Computed values

| compound | symmetry | case | functional | result |
|---|---|---|---|---|
| Ca5B3O9F | Cm | -1.5% uniaxial strain along [010] | r2SCAN | energy relative to the unstrained cell 1.155 meV/atom; uniaxial stress, positive in tension -1.955 GPa |
| Sr2IrH5 | I4mm | +2.4% uniaxial strain along [001] | LDA | energy relative to the unstrained cell 2.075 meV/atom; uniaxial stress, positive in tension 2.129 GPa |
| CdHfN2 | R-3m | +1.6% biaxial strain in the (0001) plane, other dimensions held | PBEsol | energy relative to the unstrained cell 9.849 meV/atom; mean in-plane stress, positive in tension 7.638 GPa |
| Ga3VO7 | R3m | +2% biaxial strain in the (11-20) plane, other dimensions held | PET-OMat-S (machine-learned potential) | energy relative to the unstrained cell 9.001 meV/atom; mean in-plane stress, positive in tension 5.563 GPa |
| Ni3Sn | P63/mmc | +2.4% uniaxial strain along [1-100] | MACE-MPA-0 (machine-learned potential) | energy relative to the unstrained cell 3.842 meV/atom; uniaxial stress, positive in tension 3.905 GPa |
| C54 TiSi2 | - | +2.4% uniaxial strain along [100] | MACE-MPA-0 (machine-learned potential) | energy relative to the unstrained cell 5.698 meV/atom; uniaxial stress, positive in tension 5.449 GPa |
| CaS3 | Aea2 | -0.75% biaxial strain in the (001) plane | PET-OMAD-S (machine-learned potential) | energy relative to the unstrained cell 0.537 meV/atom; mean in-plane stress, positive in tension -0.540 GPa |
| cubic BaZrO3 | Pm-3m | -2% uniaxial strain along [001] | rigid-ion Morse (force field) | energy relative to the unstrained cell 6.955 meV/atom; uniaxial stress, positive in tension -7.819 GPa |
| MgCN2 | R-3m | -2% biaxial strain in the (0001) plane | LDA | energy relative to the unstrained cell 5.183 meV/atom; mean in-plane stress, positive in tension -4.093 GPa |
| Mg4Zn3O7 | I4/mmm | -3% biaxial strain in the (001) plane | rigid-ion Morse (force field) | energy relative to the unstrained cell 20.30 meV/atom; mean in-plane stress, positive in tension -12.58 GPa |
| VRuPtAu | Pmmm | +3% biaxial strain in the (100) plane | MACE-MPA-0 (machine-learned potential) | energy relative to the unstrained cell 22.90 meV/atom; mean in-plane stress, positive in tension 7.427 GPa |
| HfSnS2Se2 | P-3m1 | -1.5% biaxial strain in the (0001) plane, other dimensions held | PET-MAD-S 1.6+D3(BJ) (machine-learned potential) | energy relative to the unstrained cell 5.404 meV/atom; mean in-plane stress, positive in tension -2.487 GPa |
| CsAlSeS | Ama2 | +0.5% uniaxial strain along [001] | TM | energy relative to the unstrained cell 0.018 meV/atom; uniaxial stress, positive in tension 0.057 GPa |
| 8H-SiC | - | +3% uniaxial strain along [1-100] | Tersoff (force field) | energy relative to the unstrained cell 12.74 meV/atom; uniaxial stress, positive in tension 13.08 GPa |
| Ra2ZrSnO6 | Fm-3m | +2% biaxial strain in the (001) plane | PET-MAD-S 1.6 (machine-learned potential) | energy relative to the unstrained cell 10.67 meV/atom; mean in-plane stress, positive in tension 5.489 GPa |
| Bi2O2Se | I4/mmm | +1% uniaxial strain along [001] | PBEsol | energy relative to the unstrained cell 0.504 meV/atom; uniaxial stress, positive in tension 1.059 GPa |